{"compound": "ordered Ti₀.₅Zr₀.₅NbSi", "space_group": "I4mm, no. 107", "method": "r2SCAN", "average volume per atom [Å³/atom]": 17.3}